We ran PBEsol at r2SCAN's lattice on C$_{\mathrm{La}}$ in hexagonal lanthanum(III) oxide [P$\bar{3}$m1] (charge +1, at a 4-fold site of O, 4-fold site of O and a 4-fold site of O, C1 symmetry) (remark: the structure may be metastable in r2SCAN) and found that its mean C–O distance (defect C to 3 O neighbours) is 1.306 angstrom.
When the C$_{\mathrm{Al}}$–Si$_{\mathrm{Al}}$ complex in alpha-aluminium oxide (charge +1, C3 symmetry) is calculated with HSE06 at r2SCAN's lattice, the mean C–O distance (defect C to 3 O neighbours) is 1.389 angstrom and the mean Si–O distance (defect Si to 3 O neighbours) is 1.760 angstrom.